First-principles data

PBEsol run on Ta6PdAu (P4/mmm) finished: density of states within about 0.4 eV of the Fermi energy = 0.901 states/eV per atom
r2SCAN run on monoclinic Pd₃PtNi₆ (Pm), ordered, space group Pm, 54% unlike pairs finished: density of states within about 0.4 eV of the Fermi energy = 0.888 states/eV per atom, spin polarization P close to the Fermi level = -65.31 %, max. atomic spin moment m_s = 1.010 μ_B
WC+SOC run on tetragonal RuRh₂In₃ (I4/mmm) finished: density of states within about 0.4 eV of the Fermi energy = 0.352 states/eV per atom
optB88-vdW run on orthorhombic Ag₃ZrSe₄ (Pmm2) finished: density of states within about 0.4 eV of the Fermi energy = 0.418 states/eV per atom
vdW-DF-cx run on trigonal WSn₂PtTe₈ (P3m1) finished: density of states within about 0.4 eV of the Fermi energy = 0.636 states/eV per atom
PBEsol run on cubic CrRh₂S₄ (Fd-3m) (remark: doubtful: the average over energy may be far from the value at the Fermi level itself, and can even change the other way) finished: density of states within about 0.4 eV of the Fermi energy = 0.616 states/eV per atom
r2SCAN run on B4Al3NAs6 (R3m) finished: density of states within about 0.4 eV of the Fermi energy = 0.064 states/eV per atom
HSE06 run on monoclinic Ca₂Ag₇AuP₄ (Pm), (001) plane strained biaxially by -2.4% finished: density of states within about 0.4 eV of the Fermi energy = 0.115 states/eV per atom
LAK run on orthorhombic Al₆PSb₅ (Pmmm), under 3 GPa finished: density of states within about 0.4 eV of the Fermi energy = 0.418 states/eV per atom
WC run on cubic Ta₁₁NbCr₄ (Pm-3m) finished: density of states within about 0.4 eV of the Fermi energy = 1.233 states/eV per atom
r2SCAN run on trigonal TiReS₄ (P-3m1), under 4 GPa finished: density of states within about 0.4 eV of the Fermi energy = 0.492 states/eV per atom, spin polarization P close to the Fermi level = 31.11 %, max. atomic spin moment m_s = 0.552 μ_B
WC run on trigonal NiCu₁₀Al₃ (P3m1) finished: density of states within about 0.4 eV of the Fermi energy = 0.416 states/eV per atom
LDA run on trigonal TiSn₂NbS₈ (P3m1) finished: density of states within about 0.4 eV of the Fermi energy = 0.267 states/eV per atom
rSCAN run on trigonal BAl₅N₅Sb (P3m1) finished: density of states within about 0.4 eV of the Fermi energy = 0.109 states/eV per atom
PBEsol run on orthorhombic LaIrRhPt₃ (Imma) finished: density of states within about 0.4 eV of the Fermi energy = 0.753 states/eV per atom, Hill-averaged shear modulus G_H = 93.87 GPa, E_VRH = 245.4 GPa, Hill-averaged Poisson ratio = 0.307, longitudinal acoustic velocity (polycrystalline average) = 4.613 km/s, transverse elastic wave velocity in the polycrystal = 2.435 km/s
HSE06 run on Ta6MoW4Ni (Imm2) finished: density of states within about 0.4 eV of the Fermi energy = 0.541 states/eV per atom
HSE06 run on orthorhombic SnPbSi₆C₄Ge₄ (Amm2) finished: density of states within about 0.4 eV of the Fermi energy = 0.215 states/eV per atom
PBEsol run on orthorhombic Mg₆Rh₈ZnCd (Cmmm), at the lattice parameters of Mg₆Pt₈ZnCd finished: density of states within about 0.4 eV of the Fermi energy = 0.971 states/eV per atom
AM05 run on orthorhombic In₅AlP₃Sb₃ (Amm2) finished: density of states within about 0.4 eV of the Fermi energy = 0.382 states/eV per atom
r2SCAN run on trigonal Hf₁₀In₆N (P-31m) finished: density of states within about 0.4 eV of the Fermi energy = 0.683 states/eV per atom
PBEsol run on trigonal CuSn₄ (P3₁21) finished: density of states within about 0.4 eV of the Fermi energy = 0.466 states/eV per atom
r2SCAN run on tetragonal Zr₉Pd₁₁ (I4/m), under 4 GPa finished: density of states within about 0.4 eV of the Fermi energy = 0.769 states/eV per atom
r2SCAN run on orthorhombic AlIn (Fdd2) finished: density of states within about 0.4 eV of the Fermi energy = 0.433 states/eV per atom
r2SCAN run on monoclinic Y₄AuAsSe₂ (P2/m) finished: density of states within about 0.4 eV of the Fermi energy = 0.536 states/eV per atom